First-principles data

Within r²SCAN, a Ga atom (bonded to 4 O; 3.05 Å from the defect) at interstitial H (charge +1; as a hydroxyl; nearest metals In at 2.6 Å, In at 2.6 Å, Zn at 2.8 Å, Ga at 3.0 Å and Ga at 3.0 Å) in InGaZnO4 (amorphous, low density, 5.53 g/cm³) (remark: such values missed their lab check; a learned potential made the glass) is found to have a quadrupole coupling C_Q of ⁷¹Ga of -10.7 MHz and a field-gradient asymmetry η of 0.55.

Within LAK on r²SCAN geometries, a Ga atom (bonded to 4 O; to 5 O without the defect; 2.23 Å from the defect) at an O vacancy (charge 0; the missing O was bonded to 3 Ga; nearest metals Ga at 1.5 Å, Ga at 1.7 Å, Ga at 2.2 Å, Ga at 3.3 Å and Ga at 3.5 Å) in amorphous form of Ga2O3 (remark: such values missed their lab check; a learned potential made the glass) is found to have a quadrupole coupling C_Q of ⁷¹Ga of -22.0 MHz.